First-principles data

a single Cu adatom on TiN(111), with a full layer of O in the places of the next N by rev-vdW-DF2 (remark: the same calculation in r2SCAN+rVV10 missed its lab check on metal adatoms; an idealized termination) -> E_ads (vs. isolated atom, negative = bound) -1.688 eV
Mn monomer on monolayer MoS2 by DFT (PBEsol) (remark: the same calculation in r2SCAN+rVV10 missed its lab check on metal adatoms; functionals disagree on its spin) -> E_ads (vs. isolated atom, negative = bound) -1.659 eV
isolated Ru adatom on Ru(0001) with 0.25 ML of Mn substituted into the surface layer by r2SCAN+rVV10 (remark: this method missed its lab check on metal adatoms; the added element's arrangement is assumed) -> E_ads (vs. isolated atom, negative = bound) -5.447 eV
a single Mo adatom on two layers of pseudomorphic Pt on Ir(111) by r2SCAN+rVV10 (remark: this method missed its lab check on metal adatoms; functionals disagree on its spin; the added element's arrangement is assumed) -> E_ads (vs. isolated atom, negative = bound) -3.898 eV
isolated Cu adatom on W(110) whose top layer contains Ru at a fraction of 1/4 by DFT (PBEsol) (remark: the same calculation in r2SCAN+rVV10 missed its lab check on metal adatoms; the added element's arrangement is assumed) -> E_ads (vs. isolated atom, negative = bound) -3.876 eV
a single Ru adatom on two layers of pseudomorphic Cu on Rh(111) by DFT (PBEsol) (remark: the same calculation in r2SCAN+rVV10 missed its lab check on metal adatoms; the added element's arrangement is assumed) -> E_ads (vs. isolated atom, negative = bound) -4.277 eV
single Mo atom adsorbed on a pseudomorphic Ru bilayer on Cu(111) by DFT (PBEsol) (remark: the same calculation in r2SCAN+rVV10 missed its lab check on metal adatoms; the adatom is partly embedded, or the surface buckles under it; probably depends on the cell's size; the added element's arrangement is assumed) -> E_ads (vs. isolated atom, negative = bound) -7.723 eV
adsorbed Co monomer on compressively strained Mo(110) (1.5%, biaxial) by RPBE (remark: the same calculation in r2SCAN+rVV10 missed its lab check on metal adatoms; functionals disagree on its spin) -> E_ads (vs. isolated atom, negative = bound) -3.943 eV
Os adatom on Os(0001) by r2SCAN+rVV10 (remark: this method missed its lab check on metal adatoms) -> E_ads (vs. isolated atom, negative = bound) -6.763 eV
single Mo adatom on fcc Co(111) by RPBE (remark: the same calculation in r2SCAN+rVV10 missed its lab check on metal adatoms) -> E_ads (vs. isolated atom, negative = bound) -3.524 eV
Co_1 on Pd(100) by r2SCAN+rVV10 (remark: this method missed its lab check on metal adatoms; the slab's magnetism may be an artefact) -> E_ads (vs. isolated atom, negative = bound) -4.365 eV
lone Cl adatom on the bare (001) facet of tetragonal W2N (isotypic with β-Mo2N) by rev-vdW-DF2 (remark: not checked against measurements; the surface is metastable, as it has a lower form) -> E_ads (vs. isolated atom, negative = bound) -4.218 eV